First-principles data

[DFT (r2SCAN)] ScAsO4 (Cmcm), at 600 K: phonon frequency below which 50% of the heat is carried = 81 cm⁻¹, phonon frequency below which 90% of the heat is carried = 275 cm⁻¹
[DFT (r2SCAN)] TlBaVO4 (Pnma) (remark: has imaginary modes): phonon ω_min (imaginary modes negative) = -21 cm⁻¹, upper limit of the phonon spectrum = 879 cm⁻¹, highest LO phonon frequency at Γ = 879 cm⁻¹
[r2SCAN+rVV10 and r2SCAN] InPSeS3 (P1) (remark: signs depend on the cell's orientation): piezoelectric coefficient d31 = -7.1 pC/N, piezoelectric coefficient d32 = 5.0 pC/N, piezoelectric coefficient d33 = 3.1 pC/N, piezoelectric coefficient d34 = 4.0 pC/N, piezoelectric coefficient d35 = 0.5 pC/N, piezoelectric coefficient d36 = -15.3 pC/N
[HSE06 + SOC] Cs2PtC2 (P-3m1): thermopower S (undoped, T = 900 K) = 23 μV K⁻¹
[DFT (r2SCAN)] orthorhombic SrCuO2, at 600 K: phonon frequency below which 50% of the heat is carried = 66 cm⁻¹, phonon frequency below which 90% of the heat is carried = 226 cm⁻¹
[r2SCAN+U and HSE06] CuNiP2O7 (C2): second-order elastic constant C44 = 73.3 GPa, second-order elastic constant C55 = 76.4 GPa, second-order elastic constant C66 = 34.3 GPa, second-order elastic constant C15 = 20.8 GPa, second-order elastic constant C25 = 32.2 GPa, second-order elastic constant C35 = 45.0 GPa
[DFT (r2SCAN)] LaZn5 (P6/mmm): Tc assuming an effective Coulomb repulsion μ* of 0.10 = 1.9 K, Tc assuming an effective Coulomb repulsion μ* of 0.16 = 0.68 K
[r2SCAN + SOC] ZrAl8C7 (R-3m), negative charge carriers (e⁻) (remark: The undoped crystal's own electrons and holes change the coefficient by 10 μV/K or more up to 10²⁰ per cm³ at 300 K, up to 10²⁰ at 600 K and up to 10²⁰ at 900 K, and the second set's often at heavier doping and lower temperature too. Those values hang on the overlap, and on giving electrons and holes the same relaxation time. r2SCAN can close a real gap. HSE06 gives these bands a gap of 0.30 eV): S (600 K, doping 1e+18 cm⁻³) = -67 μV K⁻¹, S (600 K, doping 1e+19 cm⁻³) = -69 μV K⁻¹, S (600 K, doping 1e+20 cm⁻³) = -79 μV K⁻¹, S (600 K, doping 1e+21 cm⁻³) = -41 μV K⁻¹